DFT results

r²SCAN run on Sr3Au4Al2 (space group C2/m) finished: shear modulus μ = 18.3 GPa, E = 49.0 GPa, Poisson coefficient = 0.34, D_calc = 8.17 g/cm3, bulk modulus = 50.7 GPa, Ranganathan–Ostoja-Starzewski anisotropy index = 0.81
r²SCAN run on Nb6RuPd (space group Pm-3) finished: shear modulus μ = 85.9 GPa, E = 226 GPa, Poisson coefficient = 0.32, D_calc = 9.25 g/cm3, bulk modulus = 208 GPa, Ranganathan–Ostoja-Starzewski anisotropy index = 0.74